According to DFT (r2SCAN), P substituting for Co at the Σ3 (112)[1-10] symmetric tilt grain boundary of fluorite CoSi2 (solute coverage of 0.96 nm⁻²) has a d_min(P-Co) of 2.23 Å, a d_min(P-Si) of 2.38 Å, a Bader charge on the phosphorus solute of -1.46 e and an additional expansion perpendicular to the boundary plane vs. the clean boundary of 0.05 Å.